First-principles data

We ran harmonic transition-state theory on rev-vdW-DF2 on the surface step HBr_ads → Br_ads + H_ads on tetragonal MoSi2(112) (Si-terminated) with 6.5 Br per nm² preadsorbed (simulation cell of 1.24 nm² in the surface plane) (remark: this method missed its lab check on clean surfaces' barriers; the layer has a lower arrangement that the search missed; the surface itself rearranges) and found that its log10 of the reactive uptake coefficient at 300 °C, excluding site blocking by the layer is -3.1.
We ran harmonic transition-state theory on rev-vdW-DF2 on the reaction SiH2I2* → SiHI2* + H* on Si-terminated PtSi(011) (axes b < a < c) precovered with 10.1 F per nm² (1.58 nm² cell) (remark: this method missed its lab check on clean surfaces' barriers; the layer has a lower arrangement that the search missed; the surface itself rearranges; counts from the reactant's rearranged layer; the top may be too high, as its layer is in a higher form than the reactant's; may include a further rebuilding of the surface; any barrier to entering the layer is left out) and found that its log10 of the reactive uptake coefficient at 300 °C, excluding site blocking by the layer is -4.5.
When the reaction MoCp(CO)2(NO)* → MoCp(CO)2* + NO* on Mo(321) precovered with 10.8 NH per nm² (simulation cell of 1.67 nm² in the surface plane) is calculated with harmonic transition-state theory on r2SCAN+rVV10//rev-vdW-DF2 (remark: the same calculation in rev-vdW-DF2 missed its lab check on clean surfaces' barriers; the barrier may be far too high, as the path may not begin at the reactant's lowest pose; only an estimate, as no saddle converged; may be too fast, as any rise to the separated fragments isn't counted), the log10 of the reactive uptake coefficient at 300 °C, excluding site blocking by the layer is 0.0.
We ran harmonic transition-state theory on r2SCAN+rVV10//rev-vdW-DF2 on SiH3Cl(ad) → SiH2Cl(ad) + H(ad) on Ni/Si-terminated NiSi(111) precovered with 6.9 × 10¹⁴ Cl atoms/cm² (simulation cell of 1.16 nm² in the surface plane) (remark: the same calculation in rev-vdW-DF2 missed its lab check on clean surfaces' barriers; any barrier to entering the layer is left out) and found that its log10 of the reactive uptake coefficient at 300 °C, excluding site blocking by the layer is -5.3.
We ran harmonic transition-state theory on optB88-vdW//rev-vdW-DF2 on the dissociation of adsorbed CH3CH2I to adsorbed C2H5 and I on Rh(111) with 1.9 preadsorbed acetylacetonate ligands per nm² (1.57 nm² cell, acac: acetylacetonate) (remark: the same calculation in rev-vdW-DF2 missed its lab check on clean surfaces' barriers; any barrier to entering the layer is left out) and found that its log10 of the reactive uptake coefficient at 300 °C, excluding site blocking by the layer is 0.0.
When the reaction RuCp2* → Ru(Cp)* + (Cp)* on Ru(0001) precovered with 3.8 CO per nm² (simulation cell of 1.59 nm² in the surface plane) is calculated with harmonic transition-state theory on optB88-vdW//rev-vdW-DF2 (remark: the same calculation in rev-vdW-DF2 missed its lab check on clean surfaces' barriers; any barrier to entering the layer is left out; the saddle is mainly another motion than the bond's breaking; may be too fast, as any rise to the separated fragments isn't counted), the log10 of the reactive uptake coefficient at 300 °C, excluding site blocking by the layer is -2.6.
When the fragmentation of adsorbed SiH2Cl2 into adsorbed SiHCl2 and one hydrogen adatom on the Si-terminated (111) face of C54 TiSi2 precovered with fluorine at an areal density of 15.4 atoms/nm² (simulation cell of 1.36 nm² in the surface plane) is calculated with harmonic transition-state theory on rev-vdW-DF2 (remark: this method missed its lab check on clean surfaces' barriers; the layer has a lower arrangement that the search missed; the surface itself rearranges; counts from the reactant's rearranged layer; may include a further rebuilding of the surface; may be too fast, as any rise to the separated fragments isn't counted), the log10 of the reactive uptake coefficient at 300 °C, excluding site blocking by the layer is -13.5.
When the fragmentation of surface-bound Al(CH3)2Cl into Al(CH3)Cl and CH3 adsorbates on Al-terminated Al3Ta(110) after preadsorption of 17.9 × 10¹⁴ Ta atoms/cm² (simulation cell of 1.4 nm² in the surface plane) is calculated with harmonic transition-state theory on rev-vdW-DF2 (remark: this method missed its lab check on clean surfaces' barriers; no saddle, as the path falls straight to the products; may be too fast, as any rise to the separated fragments isn't counted; further bonds break past the saddle), the log10 γ at 300 °C, γ = reaction probability per gas-surface collision is 0.0.
When the reaction Ru(acac)3* → Ru(CH3C(O)CC(CH3)O)(acac)2* + H* on Al-terminated RuAl(100) precovered with 2.5 CH3 per nm² (1.61 nm² cell, acac: acetylacetonate) is calculated with harmonic transition-state theory on optB88-vdW//rev-vdW-DF2 (remark: the same calculation in rev-vdW-DF2 missed its lab check on clean surfaces' barriers; any barrier to entering the layer is left out; may be too fast, as any rise to the separated fragments isn't counted), the log10 of the reactive uptake coefficient at 300 °C, excluding site blocking by the layer is 0.0.
We ran harmonic transition-state theory on r2SCAN+rVV10//rev-vdW-DF2 on SiCl4* → SiCl3* + Cl* on Co/Si-terminated CoSi(100) with 3.2 Me-amd per nm² (1.56 nm² cell, Me-amd: N,N'-dimethylacetamidinate) (remark: the same calculation in rev-vdW-DF2 missed its lab check on clean surfaces' barriers; the layer has a lower arrangement that the search missed; the barrier may be too low, as DFT didn't follow the whole path; a lower path may have been missed; any barrier to entering the layer is left out; the slab's lower magnetic state isn't used; may be too fast, as any rise to the separated fragments isn't counted) and found that its log10 of the reactive uptake coefficient at 300 °C, excluding site blocking by the layer is -3.4.
We ran harmonic transition-state theory on RPBE//rev-vdW-DF2 on the reaction ScI3* → ScI2* + I* on Al/Sc-terminated Al3Sc(111) precovered with 10.3 Sc per nm² (1.16 nm² cell) (remark: the saddle has no imaginary mode on a rigid slab; may include the slab's own magnetism; may be too fast, as any rise to the separated fragments isn't counted) and found that its log10 γ at 300 °C, γ = reaction probability per gas-surface collision is 0.0.
When the reaction Si2Cl6* → SiCl2SiCl3* + Cl* on Si-terminated IrSi(011) (axes b < a < c) precovered with 3.8 PF3 per nm² (simulation cell of 1.57 nm² in the surface plane) is calculated with harmonic transition-state theory on RPBE//rev-vdW-DF2 (remark: the saddle has no imaginary mode on a rigid slab; the saddle is mainly another motion than the bond's breaking; may be too fast, as any rise to the separated fragments isn't counted), the log10 of the reactive uptake coefficient at 300 °C, excluding site blocking by the layer is -27.3.